Computed values

Q: What does DFT (PBEsol) give for a random distribution of nitrogen vacancies in Mo2N (I4_1/amd, no. 141) (defect-to-lattice-site ratio 12.0:100, corresponding to 36% of the nitrogen positions) (remark: the perfect host distorts too; even the perfect host changes shape in PBEsol, so it may not keep this structure; a cell changed shape, which a film might not allow)?
A: The minimum N–N nearest-neighbor distance is 2.74 Å, the minimum interatomic distance r_min for N-Mo pairs is 2.03 Å and the minimum Mo–Mo nearest-neighbor distance is 2.60 Å.

Q: What does DFT (PBEsol) give for randomly located nitrogen interstitial defects (N_i) in Cu (Fm-3m, no. 225) (c = 2.9/100 per lattice site)?
A: The minimum N–N nearest-neighbor distance is 2.74 Å, the minimum interatomic distance r_min for N-Cu pairs is 1.84 Å and the minimum Cu–Cu nearest-neighbor distance is 2.43 Å.

Q: What does DFT (PBEsol) give for a random distribution of nitrogen vacancies in NTa2 (P-3m1, no. 164) (defect-to-lattice-site ratio 12.1:100, corresponding to 36% of the nitrogen positions) (remark: a cell changed shape, which a film might not allow)?
A: The minimum N–N nearest-neighbor distance is 2.91 Å, the minimum interatomic distance r_min for N-Ta pairs is 2.04 Å and the minimum Ta–Ta nearest-neighbor distance is 2.68 Å.